DFT results

| formula | space group | case | method | remark | result |
|---|---|---|---|---|---|
| Ag₃Sn | I4/mmm, No. 139 | (100) facet, 8.4 Å film | DFT (PBEsol) | - | surface energy γ 0.9 J/m2 |
| Zr₆N₂O | Pnnm, No. 58 | (001) facet, 19.5 Å film | DFT (PBEsol) | - | surface energy γ 2.3 J/m2 |
| ScSbSe₃ | P2₁/m, No. 11 | - | PET-OMat-S+D3(BJ) (machine-learned potential) | - | atomic volume 26 Å³ per atom |
| TaVW₄Mo₂ | P4̄m2, No. 115 | Nb(Ta), 1 in 4 | r²SCAN+SOC | - | DOS within ~0.4 eV of E_F 0.431 states/eV per atom |
| HfNi6Zn | P-6m2 | - | r2SCAN meta-GGA | - | calculated E_gap 0.0 eV |
| Zr₆FeSb₂ | P6̄2m, No. 189 | - | OFR2 | - | DOS within ~0.4 eV of E_F 0.945 states/eV per atom |
| AuRhO₂ | P6₃/mmc, No. 194 | neutral Au(Rh), 32-atom cell, from the pure elements | DFT-LDA | doubtful: it includes the strain energy of another functional's geometry | formation energy E_f 3.1 eV |
| Sr₂Bi₂O₅ | Pnma, No. 62 | Ti(Bi) (site 2 of 2), 1 in 8 | HSE03 | doubtful | calculated largest eigenvalue gap in the neighborhood of the Fermi level 1.417 eV |
| Ti6FeIn2 | P-62m | Hf substituting for Ti (13-fold site), 1 in 18 | DFT (PBEsol) | - | DOS within ~0.4 eV of E_F 1.191 states/eV per atom |
| In5GaN6 | R3 | C substituting for N (site 4 of 4), 1 in 12 | PBEsol+D3(BJ) | doubtful: it includes the strain energy of another functional's geometry | energy of substitution 3.7 eV |
| Ti4AuZnC2 | P-6m2 | - | PET-OMAD-S (machine-learned potential) | without LO-TO splitting | ω_max(Γ) 658 cm^-1 |
| Al₅AsTe₂Se₂ | Immm, No. 71 | - | HSE06 hybrid DFT | - | calculated E_gap 0.0 eV |